[DFT (r2SCAN)] Yb-doped m-ZrO2 (P21/c), 6.25 cat% Yb, with 1.56% compensating O vacancies, fully relaxed, single Zr30Yb2O63 SQS (remark: not checked against measurements): orientationally averaged ε∞ = 4.77
[DFT (LDA)] P21/c monoclinic phase of HfO2 with Ce dopants occupying 3.12% of cation sites, fully relaxed, single Hf31CeO64 SQS (remark: not checked against measurements): orientationally averaged ε∞ = 5.06
[DFT (LDA)] tetragonal (P42/nmc) ZrO2:La with La at a cation-site fraction of 6.25% and compensating V_O at an O-site fraction of 1.56%, lattice-matched to the polar phase's (111) plane under -1% biaxial strain, own minimum-energy orientation, cation disorder from a single Zr30La2O63 SQS (remark: not checked against measurements): orientationally averaged ε∞ = 5.53
[hybrid DFT (HSE06)] tetragonal (P42/nmc) ZrO2 with Mn on 3.12% of the cation sites and compensating vacancies on 1.56% of the O sites, stress-free, one quasi-random Zr31MnO63 cell (remark: not checked against measurements): orientationally averaged ε∞ = 4.70
[hybrid DFT (HSE06)] Ga-doped m-Hf0.5Zr0.5O2 (P21/c), 12.5 cat% Ga, with 3.12% compensating O vacancies, fully relaxed, single Hf14Zr14Ga4O62 SQS (remark: not checked against measurements): orientationally averaged ε∞ = 4.28
[DFT (r2SCAN)] dual cation-doped m-Hf0.5Zr0.5O2 (P21/c) with Y on 6.25% and Ga on 6.25% of cation sites and charge-compensating vacancies on 3.12% of O sites, fully relaxed, single Hf14Zr14Y2Ga2O62 SQS (remark: not checked against measurements): orientationally averaged ε∞ = 4.56
[DFT (LDA)] polar orthorhombic (Pca21) ZrO2 with Gd on 3.12% of the cation sites and Nb on 3.12% of the cation sites, stress-free, one quasi-random Zr30GdNbO64 cell (remark: not checked against measurements): orientationally averaged ε∞ = 5.53
[DFT (r2SCAN)] tetragonal (P42/nmc) ZrO2 with uncompensated O vacancies on 1.56% of the O sites, lattice-matched to the (001) plane of the polar phase at +2% biaxial strain, in its own lowest-energy orientation, Zr32O63 supercell (remark: not checked against measurements; the tetragonal cell is distorted, and is tetragonal only on average): orientationally averaged ε∞ = 4.97
[DFT (LDA)] Sr-doped polar orthorhombic Hf0.5Zr0.5O2 (Pca2₁) with Sr on 3.12% of cation sites and charge-compensating vacancies on 1.56% of O sites, fully relaxed, single Zr16Hf15SrO63 SQS (remark: not checked against measurements): orientationally averaged ε∞ = 5.27
[DFT-PBEsol] P42/nmc tetragonal HfO2 containing 50% zirconium on the metal sites, fully relaxed, single Hf16Zr16O64 SQS (remark: not checked against measurements): orientationally averaged ε∞ = 5.39
[DFT-PBEsol] tetragonal (P42/nmc) HfO2:Y with Y at a cation-site fraction of 6.25% and compensating V_O at an O-site fraction of 1.56%, lattice-matched to the polar phase's (111) plane under -1% biaxial strain, own minimum-energy orientation, cation disorder from a single Hf30Y2O63 SQS (remark: not checked against measurements; the tetragonal cell is distorted, and is tetragonal only on average): orientationally averaged ε∞ = 5.09
[DFT (LDA)] tetragonal (P42/nmc) ZrO2:Zn with Zn at a cation-site fraction of 3.12% and compensating V_O at an O-site fraction of 1.56%, lattice-matched to the polar phase's (111) plane under -2% biaxial strain, own minimum-energy orientation, cation disorder from a single Zr31ZnO63 SQS (remark: not checked against measurements): orientationally averaged ε∞ = 5.54
[hybrid DFT (HSE06)] tetragonal (P42/nmc) Hf0.75Zr0.25O2:Ga with Ga at a cation-site fraction of 6.25% and compensating V_O at an O-site fraction of 1.56%, fully relaxed, single Hf23Zr7Ga2O63 SQS (remark: not checked against measurements; the tetragonal cell is distorted, and is tetragonal only on average; the cell is held, and may deform if free): orientationally averaged ε∞ = 4.41
[hybrid DFT (HSE06)] polar Pca2₁ Hf0.5Zr0.5O2 with cation-site fractions of 12.5% Gd and 12.5% Ta, fully relaxed, single Hf12Zr12Gd4Ta4O64 SQS (remark: not checked against measurements): orientationally averaged ε∞ = 4.57
[DFT (LDA)] polar Pca2₁ ZrO2 with cation-site fractions of 6.25% Si and 6.25% Ce, fully relaxed, single Zr28Si2Ce2O64 SQS (remark: not checked against measurements): orientationally averaged ε∞ = 5.58
[DFT (r2SCAN)] tetragonal HfO2 (P42/nmc), polar-phase (111) in-plane lattice, ε∥ = -3%, this phase in its lowest-energy epitaxial orientation (remark: not checked against measurements; the tetragonal cell is distorted, and is tetragonal only on average): orientationally averaged ε∞ = 4.47
[DFT (LDA)] ZrO2 in the polar orthorhombic Pca2_1 structure with Ge replacing 6.25% of the cations, the dopants filling adjacent (001) cation planes of the polar phase in turn, σ = 0, Zr30Ge2O64 supercell (remark: not checked against measurements): orientationally averaged ε∞ = 5.44
[DFT (LDA)] tetragonal (P42/nmc) ZrO2 with La on 12.5% of the cation sites and compensating vacancies on 3.12% of the O sites, clamped to the polar phase's (001) plane at +2% biaxial strain, in its own lowest orientation, one quasi-random Zr28La4O62 cell (remark: not checked against measurements; the tetragonal cell is distorted, and is tetragonal only on average): orientationally averaged ε∞ = 5.36
[DFT-PBEsol] P21/c monoclinic phase of Hf0.5Zr0.5O2 with Ti dopants occupying 12.5% of cation sites, fully relaxed, single Hf14Zr14Ti4O64 SQS (remark: not checked against measurements): orientationally averaged ε∞ = 5.40
[DFT (LDA)] tetragonal ZrO2 (P42/nmc), polar-phase (111) in-plane lattice, ε∥ = +2%, this phase in its lowest-energy epitaxial orientation (remark: not checked against measurements): orientationally averaged ε∞ = 5.54
[DFT (LDA)] Sm-doped polar orthorhombic HfO2 (Pca2₁) with Sm on 6.25% of cation sites and charge-compensating vacancies on 1.56% of O sites, fully relaxed, single Hf30Sm2O63 SQS (remark: not checked against measurements): orientationally averaged ε∞ = 5.12
[r2SCAN+rVV10] monoclinic (P21/c) HfO2 with Ca on 6.25% of the cation sites and Mo on 6.25% of the cation sites, stress-free, one quasi-random Hf28Ca2Mo2O64 cell (remark: not checked against measurements): orientationally averaged ε∞ = 4.82
[r2SCAN+rVV10] Al,F-codoped polar orthorhombic ZrO2 (Pca2₁) with Al on 12.5% of cation sites and F on 6.25% of anion sites, fully relaxed, single Zr28Al4O60F4 SQS (remark: not checked against measurements; the polar phase is strongly distorted; a more distorted form of the stress-free polar phase is lower): orientationally averaged ε∞ = 4.68
[DFT-PBEsol] Hf0.5Zr0.5O2 in the tetragonal P42/nmc structure with V replacing 6.25% of the cations and N replacing 3.12% of the anions, fully relaxed, single Hf15Zr15V2O62N2 SQS (remark: not checked against measurements; the tetragonal cell is distorted, and is tetragonal only on average; the cell is held, and may deform if free): orientationally averaged ε∞ = 5.60